Calculated properties

When ordered AuGa0.5Al1.5 (space group Pn-3m) is calculated with GGA-PBEsol, the energy of formation is -0.40 eV/atom.

We ran r²SCAN on NaAs3Te2 (space group P-3m1) and found that its energy of formation is -0.14 eV/atom.

When ZrSb (space group P6_3/mmc) is calculated with r²SCAN+rVV10, the energy of formation is -0.80 eV/atom.

We ran r²SCAN on FePTe (space group P2_1/c) and found that its energy of formation is -0.23 eV/atom.

We ran r²SCAN on PdTl2 (space group Fm-3m) and found that its energy of formation is -0.14 eV/atom.

We ran GGA-PBEsol on BaTaNbO6 (space group P6_3) and found that its energy of formation is -2.99 eV/atom.

When OsRhAs2 (space group Pmn21) is calculated with GGA-PBEsol, the energy of formation is -0.20 eV/atom.

When ordered In0.5Ga0.5Br (space group Pmma) is calculated with optB86b-vdW, the energy of formation is -0.64 eV/atom.

When Li2HgSiTe4 (space group I-42m) is calculated with HSE, the energy of formation is -0.56 eV/atom.

When half-Heusler ScPtSn is calculated with GGA-PBEsol, the energy of formation is -1.02 eV/atom.

We ran GGA-PBEsol on Mg3Hg3CdPb (space group R-3m) and found that its energy of formation is -0.15 eV/atom.

We ran r²SCAN on silicon diphosphate (space group P6_3/m) and found that its energy of formation is -2.50 eV/atom.

When NaHgIn2 (space group P4/mmm) is calculated with r²SCAN, the energy of formation is -0.15 eV/atom.

When Li2Ba2MoO6 (space group C2/m) is calculated with r²SCAN, the energy of formation is -2.58 eV/atom.

We ran r²SCAN+rVV10 on Na3Ge2Cl7 (space group P1) and found that its energy of formation is -1.52 eV/atom.

When Sc2PtAg (space group Fm-3m) is calculated with GGA-PBEsol, the energy of formation is -0.78 eV/atom.

We ran r²SCAN on SrHg4 (space group Imma) and found that its energy of formation is -0.39 eV/atom.

When Al3CrO4(OH)4 (space group R3m) is calculated with r²SCAN+rVV10, the energy of formation is -2.38 eV/atom.

When LiTaMoO6 (space group P31c) is calculated with LDA, the energy of formation is -2.64 eV/atom.

When Ni2AlSi3 (space group C222_1) is calculated with r²SCAN, the energy of formation is -0.42 eV/atom.

When La3Os4Ge16 (space group I4/mmm) is calculated with r²SCAN, the energy of formation is -0.23 eV/atom.

When Ho(NO3)3 (space group P2_1/c) is calculated with r²SCAN+D4, the energy of formation is -1.07 eV/atom.

When dolomite-type MgCd(CO3)2 (space group R-3) is calculated with r²SCAN, the energy of formation is -1.87 eV/atom.

We ran GGA-PBEsol on Er4HgSn4Se11 (space group C2/m) and found that its energy of formation is -1.11 eV/atom.

We ran r²SCAN on SrNiSn3 (space group I4mm) and found that its energy of formation is -0.44 eV/atom.

We ran r²SCAN on GaSbO3 (space group R3m) and found that its energy of formation is -1.64 eV/atom.

When TcIr3PtBe3 (space group Amm2) is calculated with r²SCAN, the energy of formation is -0.40 eV/atom.

When Eu3SiO5 (space group P4/ncc) is calculated with r²SCAN, the energy of formation is -3.16 eV/atom.

We ran r²SCAN on MoPtGe (space group Pnma) and found that its energy of formation is -0.17 eV/atom.

We ran rev-vdW-DF2 on Sc2CBr2 (space group R-3m) and found that its energy of formation is -1.38 eV/atom.

When KTl4F5 (space group I4/m) is calculated with r²SCAN, the energy of formation is -2.06 eV/atom.

When ScNb3In2C2 (space group P3m1) is calculated with r²SCAN, the energy of formation is -0.60 eV/atom.